First-principles data

Task: estimate the PBEsol on HSE06 geometries result for Cu at a substitutional site (Cu_{Si}) in c-elemental silicon (charge 0, spin 1/2, about Cs symmetry, nucleus: Si with 3 Si at 2.34 to 2.37 Å and 1 Cu at 2.37 Å, with the most spin, mean of 2 alike) (remark: not the lowest state that a search found; not HSE06's ground state; a mean over unlike nuclei or directions; may be spin-contaminated; sensitive to the k-mesh).
Answer: net spin on the atom (in its Voronoi cell) 0.131 electrons

Q: What does PBEsol on HSE06 geometries give for B incorporated on the Si sublattice (B_{Si}) in 3C-carborundum in F-43m (3C polytype, charge 0, spin 1/2, about C3v symmetry, nucleus: Si with 4 C at 1.88 to 1.91 Å, 4.9 Å from the atom with the most spin, mean of 3 alike)?
A: The net spin on the atom (in its Voronoi cell) is 0.010 electrons.